Simulation summary

[PBE+D3(BJ)] Li5Sn2 (#166), neutral V_Li (next to 5 Li and 3 Sn), Sn-rich limit, 28-atom supercell (remark: doubtful: it includes the strain energy of another functional's geometry): formation energy E_f = 0.51 eV
[LAK] WHfS2Se2 (#156), neutral S_Se (next to 3 W), 24-atom supercell, referenced to the pure elements (remark: doubtful: it includes the strain energy of another functional's geometry): formation energy E_f = -0.46 eV
[PBE+D3(BJ)] ordered WSe1.75Te0.25 (#156), neutral V_Se (site 5 of 7), 36-atom supercell, referenced to the pure elements: formation energy E_f = 3.13 eV
[SevenNet-0 (machine-learned potential)] ordered Ge0.2Si0.8 (#8), neutral V_Ge (site 2 of 2), Ge-rich limit, 30-atom supercell: formation energy E_f = 2.30 eV
[SevenNet-l3i5 (machine-learned potential)] RbTiPBr2 (#187), neutral Cu_i, 35-atom supercell, referenced to the pure elements (remark: doubtful): formation energy E_f = -0.28 eV
[MACE-MPA-0 (machine-learned potential)] TiTaSi4 (#22), neutral V_Ti, 36-atom supercell, referenced to the pure elements: formation energy E_f = 3.49 eV
[r2SCAN+D3(BJ)-ATM] HfPtSe2Te2, neutral Te vacancy (next to 1 Hf and 2 Pt) in a sheet, 36-atom cell, from the pure elements (remark: doubtful: it includes the strain energy of another functional's geometry): formation energy E_f = 1.19 eV
[DFT-PBE] ordered Si0.5Ge0.5 (#6), neutral H_i, Si-rich limit, 32-atom supercell (remark: doubtful: it includes the strain energy of another functional's geometry): formation energy E_f = 1.60 eV
[DFT-PBEsol] dhcp aluminum (#194), neutral Al_i, 36-atom supercell, referenced to the pure elements (remark: doubtful): formation energy E_f = 3.13 eV
[DFT-PBE] In7Te10 (#155), neutral V_Te (site 5 of 5), In-rich limit, 34-atom supercell (remark: doubtful: it includes the strain energy of another functional's geometry): formation energy E_f = 0.88 eV
[DFT-r2SCAN] Ga2InP2As (#8), neutral Ga_In, 30-atom supercell, referenced to the pure elements (remark: doubtful: it includes the strain energy of another functional's geometry): formation energy E_f = -0.27 eV
[RPBE] GaAlPSb (#160), neutral V_P, 28-atom supercell, referenced to the pure elements (remark: doubtful: it includes the strain energy of another functional's geometry): formation energy E_f = 2.55 eV
[MACE-MPA-0 (machine-learned potential)] WSiC2 (#186), neutral V_Si, 32-atom supercell, referenced to the pure elements: formation energy E_f = 4.91 eV
[PBEsol+D3] Ge2SiN4 (I-42d), neutral Ge-on-Si antisite, 28-atom cell, from the pure elements (remark: doubtful: it includes the strain energy of another functional's geometry): formation energy E_f = 2.51 eV
[AM05] Mg2ZnO3 (#139), neutral Mg_Zn, in-plane strain: +0.75% biaxial, plane: (001), cell size: 30 atoms, μi = μi(pure element) (remark: doubtful: it includes the strain energy of another functional's geometry): formation energy E_f = -2.78 eV
[SevenNet-0+D3(BJ) (machine-learned potential)] ScAl5N6 (#146), neutral V_N (site 1 of 4), 24-atom supercell, referenced to the pure elements: formation energy E_f = 6.10 eV